Calculated properties

Calculations on the (100) surface of scandium aluminum nitride Sc$_{5}$AlN$_{6}$ [C2/m, monoclinic] (20.1 Å thick film) with DFT-LDA (remark: doubtful: it includes the strain energy of another functional's geometry) yield a surface energy of 1.4 J/m2.
With rev-vdW-DF2, we obtain for the (11-20) surface of WSiC2 [R3m] (6.2 Å film) (remark: doubtful: it includes the strain energy of another functional's geometry) a surface energy of 2.3 J/m2.
Calculations on the (001) surface of aluminum scandium nitride AlSc$_{2}$N$_{3}$ [Immm, orthorhombic] (9.2 Å thick film) with GGA-PBE yield a surface energy of 2.5 J/m2.
Calculations on B19 MoPt(001) (14.7 Å thick film) with GGA-PBEsol yield a surface energy of 2.5 J/m2.
Calculations on tungsten mononitride(10-10) [P6$_{3}$/mmc, hexagonal] (4.9 Å thick film) with GGA-PBE yield a surface energy of 1.1 J/m2.
With GGA-PBE, we obtain for the (010) surface of Ga3AsSb2 [Imm2] (6.4 Å film) a surface energy of 0.5 J/m2.
With MEAM (force field), we obtain for the (100) surface of Ni-Cu compound NiCu$_{6}$ [C2/m, monoclinic] (8.4 Å thick film) a surface energy of 1.4 J/m2.
With GGA-PBEsol, we obtain for RuNiGeSi(001) [P2$_{1}$, monoclinic] (9.4 Å thick film) a surface energy of 1.9 J/m2.
Calculations on the (001) surface of BiAsO4 [I41/a] (11.6 Å film) with PBE+D3 (remark: doubtful: it includes the strain energy of another functional's geometry) yield a surface energy of 0.8 J/m2.
With GGA-PBE, we obtain for the (001) surface of Al [Fm-3m] (4.0 Å film) a surface energy of 1.0 J/m2. As measured, Al (fcc, Fm-3m) has a mean surface energy of 1.169 J/m² (polycrystal, ultrasonic measurement).
Calculations on ordered MgSe$_{0.75}$Te$_{0.25}$(010) [Cm, monoclinic] (10.8 Å thick film) with PET-OMat-S+D3(BJ) (machine-learned potential) yield a surface energy of 0.5 J/m2.
Calculations on the (010) surface of cadmium zinc telluride Cd$_{2}$ZnTe$_{3}$ [Imm2, orthorhombic] (20.2 Å thick film) with PET-MAD-S 1.6+D3(BJ) (machine-learned potential) yield a surface energy of 0.4 J/m2.
Calculations on the (010) surface of TaNbN2 [Pmm2] (13.2 Å film) with GGA-PBEsol yield a surface energy of 3.3 J/m2.
With PET-OMat-S (machine-learned potential), we obtain for ordered Ga$_{0.2}$Al$_{0.8}$P(100) [I-4, tetragonal] (8.6 Å thick film) a surface energy of 1.4 J/m2.
With rigid-ion Morse (force field), we obtain for iron(III) titanate(001) [Cmcm, orthorhombic] (5.1 Å thick film) (remark: not the ground state) a surface energy of 2.7 J/m2.
Calculations on ordered In$_{0.5}$Ga$_{0.5}$Bi(001) [P4$_{2}$/nmc, tetragonal] (19.7 Å thick film) with rSCAN (remark: doubtful: it includes the strain energy of another functional's geometry) yield a surface energy of 0.1 J/m2.